Q: What does r²SCAN give for Ga1 Pt1 Si2 (P-1, no. 2)?
A: The magnetic moment is 0.00 μB per atom.

Task: estimate the r2SCAN+rVV10 result for C1 Nb1 O4 (Cmm2, no. 35).
Answer: formation energy -2.07 eV per atom